DFT results

compound & space group & case & functional & theoretical band gap E$_{g}$ [eV] \\
\hline
Ir3Rh & I4/mmm & (100) surface, 3.8 Å film & PBEsol & 0.00 \\
Li$_{6}$AsSb & P$\bar{6}$m2 & (11$\bar{2}$0) slab, 11.2 Å film & r2SCAN & 1.13 \\
La$_{2}$Ni$_{2}$Ga & P4/mbm & (100) slab, 7.2 Å film & HSE06 & 0.00 \\
W2Ga2Al7 & - & (010) film, about 12 Å thick (on the ordered crystal's own axes), with Pb for the outermost Ga & BEEF-vdW & 0.00 \\
HfTiNi$_{2}$ & P2$_{1}$/m & (010) slab, 5.9 Å film & HSE06 & 0.00 \\
CoSn$_{8}$ & P$\bar{6}$2m & (10$\bar{1}$0) slab, 20.8 Å film & PBEsol & 0.00 \\
TiRu2Pt2Al3 & P4mm & - & SOGGA & 0.00 \\
MoIrAl & Imma & - & HSE06 & 0.00 \\
Ba$_{2}$OHI & - & (100)-oriented film, about 12 Å thick (on the ordered crystal's own axes), with Ca for the outermost Ba & sX-LDA & 3.94 \\
LiZr$_{2}$N$_{3}$ & P$\bar{3}$m1 & - & HSE06 & 2.76 \\
Ga$_{5}$AlP$_{4}$Sb$_{2}$ & Cm & - & GW (G₀W₀@HSE06) & 0.96 \\
La$_{5}$CoAu$_{2}$ & Pbam & (010) slab, 12.4 Å film & HSEsol & 0.00 \\